Crystal  Case  Functional  Remark  Decadic logarithm of the uptake rate ratio r(Co(0001))/r(HfO2) at 250 °C
pristine Co(0001) compared to a-HfO2 with a surface OH density of 6.7 per nm²  initial uptake of MoO2Cl2 after the inhibitor acetylacetone (enol) (100 Pa; a layer with a one-molecule gap in each cell wherever it stays), 10 Pa precursor partial pressure  transition-state theory on rev-vdW-DF2//r²SCAN+rVV10 (no better than guessing on published processes)  this method missed its lab check on sticking probabilities; first steps on ideal surfaces, not a film's selectivity; one patch of a glass that a learned potential made; this approach missed its lab check on selectivity; uptake on Co(0001) may be too high; uptake on HfO2 is rough  0.9